DFT results

Calculations on a sheet of Hf3Zr2S8Te2 in Cm (2 layers) with rVV10 yield a vacuum work function of 5.22 eV.
With r²SCAN+D3(BJ), we obtain for a substitutional vanadium impurity at the Zr site in ZrBr2I2 in #2 (1 in 6) a cell spin magnetic moment of 1 Bohr magnetons and a maximum spin magnetic moment on a single atom of 1.172 Bohr magnetons.
With N12, we obtain for a Mg2CoSn(11-20) slab in #194 (8.8 Å film) (remark: doubtful: it includes the strain energy of another functional's geometry) a surface energy of 1.30 J m-2.
With DFT (PBEsol), we obtain for a neutral Si antisite on the Sn site (Si_Sn) (site 2 of 2) in ordered Sn0.25Si0.25Ge0.5 in #26 (32-atom cell, from the pure elements) a ΔEf of -0.14 eV.
Calculations on a sheet of NbMo2S5Se in Cm (2 layers) with N12 (remark: doubtful) yield a vacuum work function of 5.47 eV.
With DFT (PBEsol), we obtain for V4Mo3 in #166 a C33 of 304.7 GPa, a C44 of 95.27 GPa, a Poisson's ratio (Voigt–Reuss–Hill average) of 0.366, a polycrystalline longitudinal sound velocity of 6.218 km s⁻¹, a polycrystalline transverse sound velocity of 2.861 km s⁻¹ and a Debye temperature ΘD from the average sound velocity of 399.4 K.
With r²SCAN+D3(BJ)-ATM, we obtain for a substitutional In impurity at the Zn site (In_Zn) in chalcopyrite zinc silicon nitride (1 in 8) (remark: doubtful: it includes the strain energy of another functional's geometry) a substitution energy E_sub of 3.17 eV.
Calculations on CuZn2P2O8 in #2 with PBEsol+SOC yield a net magnetization of 0.08 μ_B/atom.
With r2SCAN meta-GGA, we obtain for Sb substituting for Os in RuOsTe4 in P2/m (1 in 4) a cell parameter a of 5.437 Å, a length of lattice vector b of 4.117 Å, a unit cell dimension c of 6.578 Å, an average of the 6 shortest interatomic distances from the doping site of 2.936 Å and a ΔV_atom/V_atom of 5.829 %.
With PET-OMat-S (machine-learned potential), we obtain for Nb4WC2N3 in #156 a formation energy from the elements of -0.62 eV atom⁻¹.
With rVV10, we obtain for a nanosheet of ordered In0.75Ga0.25Se0.75S0.25 in #26 (1 layer) a cleavage energy of 0.31 J m-2.
Calculations on a substitutional Na impurity at the Mo site (Na_Mo) (site 1 of 2) in molybdenum mononitride (MoN) in #194 (25% Na) with MS-B86bl yield a DOS within ~0.4 eV of EF of 0.180 states/eV per atom.